Crystal & System & Method & Bader partial charge on the hafnium atom [e] & net Bader charge of all ligands [e] & Distance the Hf atom is displaced outwards [angstrom] & Minimum Hf-surface bond length [angstrom] & Residual coordination number of the Hf atom to the surface \\
\hline
HfF$_{4}$(100) with one added HfF$_{4}$ unit & added Hf atom (originally bonded to 6 F) carrying 4 HCOO (the surface has 4 F fewer), 1.52 nm² cell & r²SCAN+rVV10 & 2.86 & -2.64 & 0.27 & 2.09 & 2 \\